Calculated properties

r²SCAN gives VTl3Se4 (I-43m) (ε_biax = +4.5% in the (111) plane) an elastic strain energy of 9.469 meV per atom and a mean in-plane stress σ∥ (positive = tensile) of 1.177 GPa.

PET-OMat-S (machine-learned potential) gives ZrCo2Ge2 (I4/mmm) (ε_biax = -1.6% in the (110) plane) a cell volume per atom of 14.5 Å³/atom.

HSE06 gives MoN (molybdenum mononitride) (P63/mmc) (under uniaxial strain of -0.5% in the [0001] direction) a min. optical phonon freq. at Γ (imag. as negative) of 124.0 cm⁻¹.

PET-OMat-S (machine-learned potential) gives Hf2CSn MAX phase (under +6.75% shear between [1-100] and [0001]) an elastic strain energy of 23.42 meV per atom and a τ of 6.216 GPa.

optB88-vdW predicts that GaMn2AgTe4 (I-42m) (using the AgZn2GaTe4 cell parameters) has a calculated energy gap of 0.00 eV.

r2SCAN+D3(BJ) gives Ga3Tl3SeS2Te3 (P1) a min. optical phonon freq. at Γ (imag. as negative) of 28.78 cm⁻¹.

PBEsol+DMFT gives ThCr2Si2-type Ni2LaAs2 (ε_biax = -0.75% in the (001) plane) a calculated energy gap of 0.00 eV.

TM gives Nb5In (P4/mmm) a DOS near EF (about ±0.2 eV) of 0.792 states/eV per atom.

HSE06 predicts that AuLaSi (I-4m2) has a calculated energy gap of 0.00 eV.

r2SCAN+D3(BJ)-ATM predicts that LuAl3O6 (R3) has a formation energy of -3.40 eV per atom.

B3LYP gives MgK2ZnH2F4 (I4/mmm) a cell volume per atom of 13.8 Å³/atom.

SevenNet-0 (machine-learned potential) gives AlZn3Ni4 (I4/mmm) (at 7.5 GPa) (remark: without LO-TO splitting) a highest phonon wavenumber at q = 0 (without LO–TO splitting) of 321 cm⁻¹.